Computed values

Compound, Symmetry, Case, Functional, Remark, Result
Pd₂SiGeSe₆, "Cm, No. 8", -, SCAN, -, hole conductivity effective mass (directional harmonic mean) 1.288 mₑ; median of the energy distribution of optical transitions 3.825 eV
Ga₂MgSiAs₄(100), "I-42m, No. 121", d_slab = 11.5 Å, MACE-MPA-0 (machine-learned potential), -, surface energy per unit area 0.96 J/m²
HfSnBr₆, "C2/m, No. 12", -, HSE, -, calculated band-gap energy 3.05 eV
AlNi₂V, "P4/mmm, No. 123", "Pd substituting for Ni, 1 out of 16", r²SCAN, -, a-axis lattice constant 2.656 Å; c 6.725 Å; average bond length at the dopant site (12 nearest neighbors) 2.615 Å; atomic volume change ΔΩ/Ω_0 1.363 %
LiWF6, Fm-3m, -, SOGGA, -, "near-Fermi-level density of states (DOS, window half-width ≈ 0.4 eV) 0.977 states/eV per atom"
Cd₅S₄Se(100), "I-4, No. 82", d_slab = 4.6 Å, HISS+SOC, -, ionization energy 6.96 eV
Ni₃Si₄(11-20), "R-3m, No. 166", d_slab = 9.0 Å, BLYP, -, calculated band-gap energy 0.00 eV
Sn₄In₂NiSc₂(100), "Cmmm, No. 65", d_slab = 8.5 Å, PET-MAD-S 1.6 (machine-learned potential), -, surface energy per unit area 0.97 J/m²
Rh₃W(111), "Pm-3m, No. 221", d_slab = 11.0 Å, r²SCAN+SOC, -, "near-Fermi-level density of states (DOS, window half-width ≈ 0.2 eV) 0.713 states/eV per atom"
Zr₅ScN₆, "C2/m, No. 12", -, SevenNet-l3i5 (machine-learned potential), -, V/N 12.1 Å³/atom
Te2As2S, R-3m, -, PET-OMat-S+D3(BJ) (machine-learned potential), without LO-TO splitting, highest Γ-point phonon frequency 249 1/cm
Ni2CuIn2, P-3m1, "(10-10) surface, 7.1 Å film", r²SCAN, -, surface energy per unit area 1.57 J/m²
ZnKP(11-20), "P6₃/mmc, No. 194", d_slab = 6.1 Å, HISS, -, ionization energy 4.53 eV
PtB, -, "(100)-cut slab, thickness ~8 Å, Co replacing the outermost Pt atoms", GGA-PBEsol, -, "near-Fermi-level density of states (DOS, window half-width ≈ 0.2 eV) 0.577 states/eV per atom; DOS spin polarization near E_F -37.36 %; max. atomic spin moment m_s 1.165 μ_B"
SnRh₃, "Pm-3m, No. 221", "Sb substituting for Sn, 1 out of 8", r²SCAN, -, "near-Fermi-level density of states (DOS, window half-width ≈ 0.4 eV) 0.963 states/eV per atom"
CaKSbI₆(11-20), "P312, No. 149", d_slab = 3.9 Å, AM05, -, ionization energy 5.89 eV